Simulation summary

At the HSE06-D3(BJ)//r2SCAN+rVV10 level, the reaction Al(OiPr)* + 2 F* → Al vacancy + AlF2(OiPr)(g) at a top Al atom (originally bonded to 5 F) on α-AlF3(01-12) at its fivefold site (1.92 nm² cell) (remark: not checked against measurements) shows a desorption energy of the etch product of 5.71 eV.
According to DFT-r2SCAN, BP (F-43m) with 6.25% of the B atoms replaced by Be (2.7×10²¹ cm⁻³) (neutral dopants in a periodic supercell, undoped r2SCAN lattice parameters, without SOC) (remark: not checked against measurements) has a number of free holes per dopant of 1.
At the rev-vdW-DF2 level, the band of the antisymmetric N-H stretch of hydrogen-bonded NH2 bonded to Ga (one mode per cell) at the reacting site after the step N-H* + SiMe3(NMe2) → N-SiMe3* + HNMe2 on GaN(10-10), with one NH2 on each top Ga and one H on each top N (1.0 nm² cell) (remark: the product may have lower forms) shows a harmonic wavenumber of 3444 cm-1.
At the DFT-HSE06 level, an O-vacancy defect close to the Al<sub>2</sub>O<sub>3</sub>-on-GaAs(001) interface (GaAs termination: Ga) (1.3 Å into the amorphous Al2O3 from interface 2, the lower cation-terminated (001) face of GaAs against Al2O3, at a site bonded to 2 Al + 1 Ga) (remark: one site in one model; not converged with the cell's size; a lower structure may be missing; this method missed its lab check) shows a vertical level above valence band of GaAs (charge +2 to +1) of 1.53 eV, a relaxation energy after the vertical transition (charge +2 to +1) of 0.86 eV, a vertical level above valence band of GaAs (charge +1 to +2) of -0.08 eV, a relaxation energy after the vertical transition (charge +1 to +2) of 0.76 eV and a mass-weighted displacement ΔQ between the charge states (+2/+1) of 6.0 amu^½ Å.
At the HSE06 on r2SCAN geometries level, MgZnO<sub>2</sub>, Pmc2₁ phase, with 12.5% of Mg replaced by Si (2.6 × 10^21 cm^-3) (ordered alloy supercell, periodic charge-neutral doping, pristine r2SCAN lattice constants, SOC not included) (remark: not checked against measurements) shows a Fermi level above the conduction band edge (undoped host with as many electrons in rigid bands) of 2.234 eV and a density of states at the Fermi level (undoped host with as many electrons in rigid bands) of 5e+21 per eV per cm³.
At the ωB97M-V//ωB97X-D3(BJ) level, the gas-phase dissociation Fe(OAc)3⁻ → Fe(OAc)2⁻ (rearranged) + OAc (remark: not checked against measurements) shows a dissociation energy at 0 K of 4.57 eV.
According to HISS, gallium-site sodium in β-gallium oxide (C2/m, #12) (6-fold O-coordinated Ga site, mean distance 2.00 Å, total magnetic moment 1 μB for q = -1 and 0 μB for q = -2) (remark: such barriers missed their lab check, and real ones can be far lower) has a classical capture barrier from the configuration-coordinate curves (electron capture at charge -1) of 0.58 eV and a Marcus capture barrier (electron capture at charge -1) of 0.64 eV.
At the CCSD(T)//ωB97X-D3(BJ) level, the gas-phase dissociative ionization e⁻ + P(SMe)3 → P(SMe)2 + SMe⁺ (rearranged) + 2 e⁻ (remark: not checked against measurements) shows a thermochemical threshold energy at 0 K of 10.49 eV.
At the PBEsol on r2SCAN+rVV10 geometries level, TiO<sub>2</sub>:Nd,Ta (rutile, 1 Nd_Ti + 1 Ta_Ti in 16 f.u.) (lowest-energy arrangement identified, zero stress, space group Cm (No. 8), axes of the ideal rutile cell with a ≤ b) (remark: not checked against measurements; the rutile cell is partly reconstructed; the rutile cell can't hold a distortion that may lower it) shows a mean Born effective charge of Ta along a of 7.38 e, a mean Born effective charge of Ta along b of 7.38 e, a mean Born effective charge of Ta along c of 8.53 e, a mean Born effective charge of O along a of -3.02 e, a mean Born effective charge of O along b of -3.02 e and a mean Born effective charge of O along c of -3.55 e.
At the optB86b-vdW on r2SCAN geometries level, lanthanum diffusion by exchange with a vacancy in hafnium diboride (P6/mmm, #191) (replacing hafnium, with a hafnium-site vacancy as its partner) (remark: not checked against measurements; may not be converged with the cell's size) shows a solute-vacancy binding energy (positive if they attract) of -0.06 eV.
According to DD-PBE0, the N_O defect in a-In-Zn-O (In/Zn = 1/2) (first coordination shell of the O site before defect formation: Zn 2.00 Å, In 2.08 Å, Zn 2.09 Å, In 2.09 Å) (remark: a learned potential made the glass; not checked against measurements, and a related check on crystals missed; one site in one model; may include the glass's own relaxation; a lower form of another sort isn't counted) has a transition level below conduction band (+1/-1) of 0.44 eV.
According to LAK on r2SCAN geometries, an In atom (bonded to 5 O; to 6 O without the defect; 3.04 Å from the defect) at interstitial H (charge -1; as a hydroxyl; nearest metals Ga at 2.7 Å, Zn at 2.7 Å, In at 2.8 Å, In at 3.0 Å and In at 3.2 Å) in amorphous InGaZnO_x (In/Ga/Zn molar ratio 10/1/1) (remark: such values missed their lab check, which had only other elements; a learned potential made the glass; it may ionize in a larger cell; metals trap two of the electrons, and in HSE06 such forms are almost never as stable as charge +1; includes a lasting rearrangement of the glass; the sign means little, as η is near 1) has a quadrupole coupling C_Q of ¹¹⁵In of 180 MHz.
According to r2SCAN+rVV10, HCOOH(ads) on clean Ti(0001) (0.84 intact molecules per nm²) (remark: the slab's magnetism is unchecked; the slab's magnetism is probably much exaggerated; at best metastable, as a reacted form is lower in r2SCAN+rVV10) has a shortest bond from adsorbate C to surface Ti of 2.19 Å, a shortest bond from adsorbate O to surface Ti of 2.10 Å, a largest change in C-O bond length on adsorption of 0.207 Å, a largest change in C-H bond length on adsorption of -0.007 Å and a largest change in O-H bond length on adsorption of -0.001 Å.
According to ωB97X-D3(BJ), the saddle point for gas-phase formation of SiH2ISiF2I from SiH2I2 and SiF2 by insertion (along the singlet reaction coordinate) has a magnitude of the imaginary frequency of 196 cm-1 and a total Hirshfeld charge on the first reactant's atoms of 0.03 e.
At the RPBE//rev-vdW-DF2 level, conversion of adsorbed cyclo[C(CC)CCCHCH] to adsorbed CHCHC(CC)CC on RuAl(110) terminated by both Al and Ru (remark: not checked against measurements) shows a reaction energy (each species adsorbed separately) of 0.79 eV.
At the ωB97X-D3(BJ) level, the gas-phase oxidative addition Rh(C2H4)Cp + Cl2 → Rh(C2H4)CpCl2 shows a reaction entropy at 298 K and 1 bar of -151.5 J/(mol K) and a zero-point contribution to the reaction enthalpy of 10.4 kJ/mol.
According to HISS, a vacancy–phosphorus defect pair (Va<sub>C</sub>–P<sub>C</sub>) in 4H-silicon carbide (P6<sub>3</sub>mc, #186) (h and k C sites, moment 1 μB for q = +2 and 0 μB for q = +1, metastable structure for q = +2) (remark: such values missed their lab check) has an emission width at 0 K (electron capture at charge +2) of 0.41 eV and an emission width at 0 K (hole capture at charge +1) of 0.43 eV.
According to HSE06 ΔSCF on r2SCAN+rVV10 geometries, an O atom (in C5H13O2Si; bonded to C and Si, and to Hf of the surface; one of 2 alike) of the adsorbed product of the step O-H* + Si(nPr)(OMe)3 → O-Si(nPr)(OMe)2* + MeOH on hydroxylated monoclinic HfO2(-111), with 2.3 terminal OH and 2.3 bridging OH per nm² (coverage 0.76 per nm²) (remark: not checked against measurements; the product may have lower forms) has a core-level O 1s binding-energy shift (relative to O bonded to C and Si in gaseous Si(nPr)(OMe)3) of -0.43 eV.
At the DFT-HSE06 level, Os on In's site in bixbyite In2O3 (Ia-3) (charge +2, spin 3/2, on the In site with 6 O at a mean 2.18 Å, about S6 symmetry, nucleus: O with 4 In at 2.10 to 2.26 Å, 4.05 Å from the atom with the most spin, mean of 6 alike) shows a net p spin on the atom (in its PAW sphere) of 0.015 electrons.
According to TASK on r2SCAN geometries, MgZnO<sub>2</sub>, Pmc2₁ phase, with 12.5% of Mg replaced by Ce (2.6 × 10^21 cm^-3) (ordered alloy supercell, periodic charge-neutral doping, pristine r2SCAN lattice constants, SOC not included) (remark: not checked against measurements; one dopant per cell can't show mixed charge states) has a number of free electrons per dopant of 1.
At the r2SCAN on r2SCAN+rVV10 geometries level, a surface N atom (bonded to 2 H, and to W of the adsorbate; 2.7 Å above the adsorbate-free surface's top heavy atom) beside reacted WF6 (split into F5H2NW (with NH2 from the slab, on N) and F (on Al)) on AlN(10-10), with one NH2 on each top Al and one H on each top N (coverage 1.08 per nm²) (remark: other products may be lower) shows a Bader charge of N (ground state) of -1.21 e.
At the ωB97M-V//ωB97X-D3(BJ) level, gaseous Co(thf) (name: (tetrahydrofuran)cobalt) (remark: not checked against measurements) shows an adiabatic electron affinity (the anion is in loosely held pieces) of 0.51 eV.
According to optB88-vdW//rev-vdW-DF2, TiBr<sub>4</sub>* on H-precovered Al-terminated γ-TiAl(110) (8.8 H per nm²) (simulation cell of 1.37 nm² in the surface plane) (remark: the same calculation in rev-vdW-DF2 missed its lab check on clean surfaces) has an adsorption energy (negative if bound) of -2.57 eV and a change in adsorption energy from the clean surface (positive if weaker) of -0.16 eV.
At the DFT-HSE06 level, the nickel interstitial in zirconium silicate (I4<sub>1</sub>/amd, #141) (ground-state configuration along the migration path) (remark: the supercell may bias an open shell's anisotropy; not checked against measurements) shows a lowest principal value of the elastic dipole (positive if it expands the crystal) (charge +2, Fermi level at the valence band top) of 6.6 eV, a middle principal value of the elastic dipole (positive if it expands the crystal) (charge +2, Fermi level at the valence band top) of 7.5 eV and a highest principal value of the elastic dipole (positive if it expands the crystal) (charge +2, Fermi level at the valence band top) of 16.1 eV.
According to DFT-r2SCAN, a copper–aluminum defect pair (Cu<sub>i</sub>–Al<sub>Si</sub>) in α-quartz silica (P3<sub>2</sub>21, #154) (net charge 0 e) has a Bader charge of O (one atom 3.3 Å from the defect's centre) of -1.60 e, a Bader charge of O (one atom 3.4 Å from the defect's centre) of -1.64 e, a Bader charge of Si (one atom 3.5 Å from the defect's centre) of 3.25 e, a Bader charge of O (one atom 3.5 Å from the defect's centre) of -1.64 e, a Bader charge of O (one atom 3.7 Å from the defect's centre) of -1.63 e and a Bader charge of Si (one atom 3.8 Å from the defect's centre) of 3.25 e.
According to optB88-vdW on rev-vdW-DF2 geometries, an ordered monolayer of the amine C4H11N (R-NH2 → RNH2*, R = butyl) on bare WC(0001), ending in W (5.47 molecules per nm², 2 per cell) (remark: this kind of calculation missed its lab check; such changes were mostly too negative; noisy by about 0.05 eV) has a change in work function on coating of -3.07 eV.
At the RPBE//rev-vdW-DF2 level, the reaction NH3* + I* → NH2* + HI* on Al-terminated Ni2Al3(10-11) (remark: the path's real top is probably higher; only an estimate, as no saddle converged) shows an activation barrier from the separately adsorbed reactants of 2.00 eV.
According to PBEsol on r2SCAN+rVV10 geometries, anatase TiO2 with 1 Y for Ti and 1 interstitial Li in 16 formula units (lowest arrangement found, stress-free, space group P1, the ideal anatase cell's axes a ≤ b) (remark: not checked against measurements) has a mean Born effective charge of Y along a of 4.37 e, a mean Born effective charge of Y along b of 4.39 e, a mean Born effective charge of Y along c of 4.13 e, a mean Born effective charge of Ti along a of 6.33 e, a mean Born effective charge of Ti along b of 6.29 e and a mean Born effective charge of Ti along c of 5.59 e.
At the DFT-HSE06 level, Ge on Zr's site next to Sr on Zr's site in monoclinic ZrO2 (P21/c) (charge -1, spin 1/2, about C1 symmetry, nucleus: Sr with 7 O at 2.29 to 2.57 Å, part of the defect, 4.45 Å from the atom with the most spin) (remark: this charge is never the stable one; the isotropic part lacks core polarization) shows a principal ⁸⁷Sr hyperfine value (smallest in size) of -5.51 MHz, a principal ⁸⁷Sr hyperfine value (middle in size) of -5.53 MHz and a principal ⁸⁷Sr hyperfine value (largest in size) of -11.7 MHz.
At the rev-vdW-DF2 level, the band of the Ga-O stretch of OH bonded to Ga (the lower in wavenumber of 2 such; one mode per cell) at the reacting site after the step O-ZrCl3* + H2O → O-ZrCl2(OH)* + HCl (earlier: ZrCl4 binds at O-H and loses Cl as HCl) on amorphous InGaZnO<sub>4</sub> slab bearing 6.9 OH per square nanometer of surface (lateral cell size 1.2 nm²) (remark: such values missed their lab check in r2SCAN+rVV10; one small patch, and a learned potential made the glass; other bonds also changed, which the equation doesn't show; the product may have lower forms) shows a harmonic wavenumber of 604 cm-1.
According to PBEsol on r2SCAN geometries, Sn impurity in titanium nitride (Fm-3m, #225) (chemical potentials bounded by the elemental phases or spontaneous vacancy formation, competing compounds not considered) (remark: not checked against measurements) has an equilibrium activation energy of diffusion as an interstitial, from its most stable site (Ti-rich) of 11.00 eV and an equilibrium activation energy of diffusion as an interstitial, from its most stable site (N-rich) of 13.54 eV.
According to DFT-r2SCAN, tin-site bismuth in rutile tin dioxide (P4<sub>2</sub>/mnm, #136) (lowest-energy configuration for each charge state) (remark: not checked against measurements) has a relaxation volume (charge -1, Fermi level at the valence band top) of 15.5 Å³, a relaxation volume (charge -1, Fermi level at the conduction band bottom) of 6.9 Å³, a slope of the formation energy with tensile biaxial strain in the (001) plane (charge -1, Fermi level at the valence band top) of -197 meV/% and a slope of the formation energy with tensile strain under uniaxial stress along [100] (charge -1, Fermi level at the valence band top) of -39 meV/%.